Computed values

an H atom in an interstitial site at the Σ9 (221) symmetric tilt grain boundary with tilt axis [11̄0] in CsCl-type NiAl (areal solute density 1/0.74 nm⁻²) was studied in PBEsol (remark: not checked against measurements), where its minimum segregation energy over all sites, referenced to an interstitial site in bulk NiAl (negative = attractive) equals -0.53 eV.